Crystal  Space group  System  Method  Remark  Result
Au2CuSn3(110) slab  Cmcm  8.3 Å slab  HSE06 hybrid DFT  -  electron work function 4.43 eV
LaPd6Si4  P-6m2  Sn substituting for Si (9-fold site), 1 in 12  DFT (PBEsol)  -  N(E) within ~0.4 eV of E_F 0.446 states/eV per atom
CoSe2  C2/m  -  HSE06 hybrid DFT  -  N(E) within ~0.2 eV of E_F 0.180 states/eV per atom
CaCuIn2  Cmcm  substitutional Sr impurity at the Ca site (Sr_Ca), 1/8 substitution  vdW-DF2  -  N(E) within ~0.4 eV of E_F 0.378 states/eV per atom
Fe3Ni5  R3m  (11-20) surface, 3.7 Å film  DFT (PBEsol)  -  mean nearest-neighbor separation 2.329 Å; geometric slab thickness excluding atomic radii 2.477 Å; minimum interatomic distance 2.249 Å
TaCoCuAl(110) slab  P4mm  9.9 Å slab  r2SCAN meta-GGA  -  surface energy σ 2.07 J/m²
Ag4TeO4S  P213  Fe substituting for Ag (6-fold site), 1 in 16  r2SCAN meta-GGA  doubtful: the moment doesn't fit the electron count, so bands are partly filled on this k-mesh  total spin magnetic moment of the cell 3.25 Bohr magnetons; highest spin magnetic moment among all atomic sites 3.087 Bohr magnetons
PdIn2  Fm-3m  -  DFT (PBEsol)  -  lowest optical-branch frequency at the BZ center (negative for an imaginary mode) 130.9 cm^-1
monoclinic RhBi2(010) slab  -  10.2 Å slab  r2SCAN meta-GGA  -  N(E) within ~0.2 eV of E_F 0.430 states/eV per atom
MgHgSe2  P21/m  -  r2SCAN meta-GGA  -  lattice parameter a 4.045 Å; cell length b 6.863 Å; lattice constant c 7.128 Å
Sr2NiO3Cl  -  (100) film, about 8 Å thick, with Mn for the outermost Ni  optPBE-vdW  -  total magnetic moment per atom 0.36 μB/atom
Sc5BiSe4  Immm  -  HSE06 hybrid DFT  -  theoretical band-gap energy 0.00 eV
Zr5Cu2Al(100) slab  I4/mmm  8.6 Å slab  HSE06 hybrid DFT  -  theoretical band-gap energy 0.00 eV
Ca2RhIn3  P6_3/mmc  neutral Rh vacancy (V_Rh), 36 atoms per supercell, pure elements as reference  HSE06 hybrid DFT  doubtful: it includes the strain energy of another functional's geometry  ΔE_f 2.30 eV
ordered Cu2ZnSnTe0.5S2.5Se  P1  mid pair  HISS  -  theoretical widest band gap in the vicinity of the Fermi level 1.483 eV; theoretical HOMO-LUMO gap 1.483 eV
TaNb7N8  P-6m2  -  PET-OMat-S (machine-learned potential)  -  compression modulus 327 GPa
ScZrCoZn  F-43m  -  r2SCAN meta-GGA  -  N(E) within ~0.4 eV of E_F 0.697 states/eV per atom
Fe3Ni2  Pmna  -  HSE06 hybrid DFT  doubtful: it includes the strain energy of another functional's geometry  formation energy per atom -0.05 eV per atom
Fe3CoNi  P4mm  -  SevenNet-0 (machine-learned potential)  without LO-TO splitting  highest-frequency Γ mode without LO–TO splitting 280 cm^-1
Zn6Sb3AsO12  Pc  -  DFT (PBEsol)  -  formation energy per atom -1.38 eV per atom
Sr2Pt3AuAs4  P-4m2  neutral antisite Sr on the Au sublattice (Sr_Au), simulation box of 40 atoms  r2SCAN meta-GGA  -  average outward movement of the atoms coordinating the defect site 0.207 Å; displacement d_max of the most displaced host atom 0.209 Å
Ti3Sn  Pm-3m  substitutional Ga impurity at the Ti site (Ga_Ti), 1/24 substitution  r2SCAN meta-GGA  -  energy of substitution -0.34 eV
Hf3Ru2Pd(101) slab  P4/mmm  12.1 Å slab  PET-OMAD-S (machine-learned potential)  -  surface energy σ 2.24 J/m²
IrInO4(001) slab  P2/c  5.3 Å slab  LDA (VWN)  -  theoretical band-gap energy 0.00 eV